Calculated properties

optB88-vdW//r²SCAN+rVV10 gives the reaction [CHO2]* + Ru(EtCp)2 → EtCp* + [CHO2]Ru(EtCp) (Ru(EtCp)2 = bis(ethylcyclopentadienyl)ruthenium) at a full inhibitor layer of HCOOH (bound by HCOOH + OH* → CHO2* + H2O; 4.1 per nm²) on amorphous SiO2 with 4.1 OH/nm² (1.45 nm² cell) (remark: not checked against measurements; from a constrained structure, not a true saddle; one patch of a glass that a learned potential made; the slab has a lower form) a transition-state energy referenced to the reactants at infinite separation of 2.11 eV and a transition-state energy relative to the adsorbed state of 3.17 eV.